compound & symmetry & functional & result \\
\hline
monoclinic manganese metastannate (MnSnO₃) & C2/c & r²SCAN+U & average Bader charge of Mn 1.54 e; average Bader charge of Sn 2.52 e; average Bader charge of O -1.35 e \\
orthorhombic BIrLa & Cmce & r²SCAN & average Bader charge of La 1.53 e; average Bader charge of Ir -1.36 e; average Bader charge of B -0.17 e \\
C18H32O22Y2 & P-1 & r²SCAN+rVV10 & average Bader charge of Y 2.36 e; average Bader charge of H 0.43 e; average Bader charge of C 0.54 e; average Bader charge of O -1.28 e \\
chalcopyrite zinc germanium phosphide & - & r²SCAN & average Bader charge of Zn 0.66 e; average Bader charge of Ge 0.77 e; average Bader charge of P -0.71 e \\
monoclinic Co₃Ir₅ & C2/c & r²SCAN & average Bader charge of Co 0.47 e; average Bader charge of Ir -0.28 e \\
orthorhombic Fe₂GaZr₆ & Immm & r²SCAN & average Bader charge of Zr 0.88 e; average Bader charge of Fe -1.85 e; average Bader charge of Ga -1.57 e \\
HfPdZn4 & P6/mmm & r²SCAN & average Bader charge of Hf 1.54 e; average Bader charge of Pd -0.80 e; average Bader charge of Zn -0.18 e \\
tetragonal La₂N₂Te₂Zr & I4/mmm & r²SCAN & average Bader charge of La 1.81 e; average Bader charge of Zr 2.20 e; average Bader charge of N -1.78 e; average Bader charge of Te -1.14 e \\